Q: What does RPBE//rev-vdW-DF2 give for the elementary step CH3OH* ⟶ CH3O* + H* on a Ru(10-15) surface precovered with 4-isopropyltoluene at 0.6 nm⁻² (1.69 nm² cell, cymene: p-cymene) (remark: the search may have missed a lower arrangement of the layer; any barrier to entering the layer is left out)?
A: The transition-state level on the energy profile, with the gas-phase reactant as zero is 0.47 eV.

Q: What does r²SCAN+rVV10//rev-vdW-DF2 give for the elementary step RhCl(PF3)2* → Rh(PF3)2* + Cl* on Cl-covered Rh(211) with 5.6 preadsorbed Cl atoms per nm² (simulation cell of 1.78 nm² in the surface plane) (remark: the same calculation in rev-vdW-DF2 missed its lab check on clean surfaces' barriers; the saddle has no imaginary mode on a rigid slab; the slab's lower magnetic state isn't used)?
A: The transition-state level on the energy profile, with the gas-phase reactant as zero is -3.15 eV.